According to harmonic transition-state theory on RPBE//rev-vdW-DF2, the dissociation of adsorbed SiFI3 into adsorbed SiI3 and adsorbed F on the Ru/Si-terminated (110) surface of CsCl-type RuSi (remark: only an estimate, as no saddle converged; further bonds break past the saddle; the reactant is unbound in this method, so this means little) has a log10(k$_f$/s⁻¹) at 200 °C of 3.7, a log10(k$_f$/s⁻¹) at 300 °C of 5.4 and a log10(k$_f$/s⁻¹) at 400 °C of 6.6. At the r2SCAN+rVV10 level, a free-standing (-111) film of 6 cation layers cut from monoclinic (P21/c) HfO2 (bare, doped with 1 N for O and 1 F for O per 44 Å² cell, dopants in the second cation layer) (remark: not checked against measurements) shows a d$_{min}$(F–N) of 2.52 angstrom and a mean change of the bond vectors well away from the dopants of 0.00 angstrom. According to ωB97X-D3(BJ), gaseous GaCl(PH3) (name: chloro(phosphine)gallium) has a net Hirshfeld charge on the Ga atom of 0.23 e, a net Hirshfeld charge on the Cl atom of -0.31 e and a Hirshfeld charge on PH3 of 0.09 e. According to r2SCAN+rVV10, Cu/Ni(2 ML)/Cu(111) with the overlayer pseudomorphic, single adatom (remark: not checked against measurements; the added element's arrangement is assumed) has a hopping diffusion barrier E$_{hop}$ along the lowest-barrier direction of 0.081 eV. According to RPBE, interstitial C at the coincidence interface of CoAl(110) with Si-terminated 3C-SiC(111) (0.90 nm² of interface per solute atom, surface cell ratio 8:11, relative rotation 12.4°, residual SiC strain 3.1% / -3.3%) (remark: the same calculation in r2SCAN missed its lab check; an idealized interface, with no sites tried inside the SiC; the host has moments that may be an artifact; the interface was relaxed in a higher electronic state; its electronic state is unsure) has a Rice-Wang strengthening energy per solute atom (positive = strengthening, negative = embrittling), solute remaining on the CoAl surface of -0.48 eV. According to r2SCAN+rVV10, free-standing ML h-BN containing the C_B–H adatom complex (remark: not checked against measurements) has an E$_{bind}$ (neutral pair from neutral constituents, > 0 is attractive) of 3.51 eV. According to ωB97M-V/SMD//B3LYP-D4 with no outer waters, aqueous [As(OH)2(H2O)]⁺ (trigonal pyramidal, singlet) has a Wiberg index W_As–OH of 0.92 and a WBI for the As–O$_{water}$ bond of 0.43. At the HSE06 hybrid DFT level, the Pt–Al complex (PtSi–AlSi) in Si (charge 0, spin 1/2, about C1 symmetry, nucleus: Al with 3 Si at 2.43 to 2.45 Å and 1 Pt at 2.44 Å, part of the defect, 3.86 Å from the atom with the most spin) (remark: the isotropic part lacks core polarization) shows a principal ²⁷Al hyperfine coupling of smallest magnitude of -13.7 MHz, an intermediate-magnitude principal value of the ²⁷Al hyperfine tensor of -14.9 MHz and a largest-magnitude principal component of A(²⁷Al) of -16.8 MHz. At the r2SCAN with HSE06 band edges level, C replacing Hf (CHf) in ordered Hf$_{0.5}$Zr$_{0.5}$O$_2$ in Cmmm (remark: a further charge may be stable) shows a lowest stable charge state of -2 e. According to ωB97M-V//ωB97X-D3(BJ), the gas-phase reaction CrO$_2$H$_2$⁻ → Cr(O)H$_2$ + O⁻ (remark: not checked against measurements; unsure, as CCSD(T) disagrees; the double hybrid and the other functionals disagree) has a dissociation energy at 0 K of 6.36 eV. According to ωB97M-V//r2SCAN+rVV10, the reaction Ga* + Hhfac(g) → Ga(hfac)* + H* (on O) at a top Ga atom (originally bonded to 3 O) on clean (010)-oriented β-Ga$_2$O$_3$ slab (1.37 nm² supercell) (remark: not checked against measurements; the surface is metastable, as it has a lower form) has a reaction energy of the ligand's uptake of -3.26 eV. According to LDA on r2SCAN+rVV10 geometries, a wurtzite-structured GaN(0001) thin film with zirconium (0001) top and bottom electrodes shorted together (8 cation planes thick, hcp Zr strained to fit the film, single domain) (remark: the same calculation in HSE06 missed its lab check; an electrode reconstructed; an interface reacted; in GaN, electron barriers came out too high and hole barriers too low) has an electron Schottky barrier height with polarization pointing away from the interface of 0.37 eV, an n-type SBH (polarization into the interface) of 1.54 eV, a hole Schottky barrier height with polarization pointing away from the interface of 1.57 eV and a hole barrier height for polarization directed toward the interface of 0.40 eV. According to r2SCAN+rVV10, the etch step (*Ge)2(*GeBr)GeBr + HBr(g) → (*Ge)2GeBr2 + *GeHBr (HBr breaking the Ge-Ge dimer bond) on Ge(100)-(2×1), with one Br on each dimer atom (1.28 nm² cell) has a dipole change Δμ per cell along the outward surface normal (TS minus starting surface) of 0.03 e Å, a Hirshfeld charge at the saddle point on the Br atom taking part in the reaction of -0.01 e, a Hirshfeld charge at the saddle point on the H atom taking part in the reaction of -0.01 e and a dipole change Δμ per cell along the outward surface normal (adsorbed-product state minus starting surface) of 0.00 e Å. According to ωB97M-V//r2SCAN+rVV10, the etch step (*C)3Si(OH) + HF(g) + HF(g) → (*C)3SiF + HF(g) + H2O(g) (HF replacing OH, with a second HF as the proton's relay) on 4H-SiC(0001), with one OH on each top Si atom (0.98 nm² supercell) (remark: not checked against measurements; on the hexagonally stacked one of this polytype's two terraces) has an E$_{ads}$ of both molecules together before reaction (negative if bound) of -0.97 eV, an energy of the separated products relative to the separated reactants of -0.14 eV, a reaction energy from the separated reactants to the adsorbed products, before desorption of -1.07 eV and an energy required to desorb both product molecules into the gas phase of 0.93 eV. At the a collision-limit estimate on CCSD(T)//PBE0-D3(BJ) level, the gas-phase reaction P(iBu)3 → P(iBu)2 + iBu (remark: not checked against measurements) shows an upper limit of log10 k∞ (k∞ in s⁻¹) at 200 °C of -11.5, an upper limit of log10 k∞ (k∞ in s⁻¹) at 300 °C of -5.7 and an upper limit of log10 k∞ (k∞ in s⁻¹) at 400 °C of -1.6. At the r2SCAN with HSE06 band edges + a polaron self-interaction correction level, Na on Ti's site in cubic SrTiO3 in Pm-3m (remark: a charge may not be stable; such peaks were too low in GaN) shows a PL peak position for radiative electron capture by the -2 charge state of 1.55 eV.